Within r2SCAN, cobalt impurity at the Σ5 (310)[001] symmetric tilt boundary in fcc copper (substitutional solute on the Cu site, 4.95 atoms nm⁻²) is found to have a nearest-neighbor Co-Cu distance (shortest) of 2.58 Å, a Bader charge on the cobalt solute of 0.33 e, an extra boundary-normal displacement of the grains compared with the clean boundary (positive = expansion) of 0.02 Å and a μ(Co solute) of 1.97 Bohr magnetons.
The complex formed by phosphorus at the silicon position and germanium at the silicon position in low quartz (silicon(IV) oxide) (charge 0, spin 1/2, about C1 symmetry, nucleus: O with 1 Si at 1.61 Å and 1 Ge at 1.83 Å, 1.83 Å from the atom with the most spin) was studied in r²SCAN on HSE06 geometries (remark: this charge is never the stable one; the sign means little, as η is near 1), where its ¹⁷O NQCC equals -4.14 MHz.
Within r2SCAN, an O atom (bonded to 3 Ga; 2.97 Å from the defect) at interstitial H (charge -1; as a hydroxyl; nearest metals Ga at 2.5 Å, In at 2.5 Å, Ga at 2.6 Å, Ga at 3.0 Å and Ga at 3.0 Å) in amorphous In-Ga-Zn-O (In:Ga:Zn = 2:3:1) (remark: such values missed their lab check; a learned potential made the glass; it may ionize in a larger cell; metals trap two of the electrons, and in HSE06 such forms are almost never as stable as charge +1) is found to have a C_Q(¹⁷O) of 6.08 MHz and a quadrupole asymmetry parameter η of 0.25.
A Zn atom (bonded to 4 O; 3.86 Å from the defect) at an O vacancy (charge +2; the missing O was bonded to 2 In and 2 Zn; nearest metals In at 2.2 Å, Zn at 2.3 Å, Zn at 2.4 Å, In at 2.5 Å and In at 3.4 Å) in amorphous In-Ga-Zn-O (In:Ga:Zn = 4:2:3) was studied in HSE06 on r²SCAN geometries (remark: such values missed their lab check; a learned potential made the glass), where its nuclear quadrupole coupling constant C_Q of ⁶⁷Zn equals -20.6 MHz.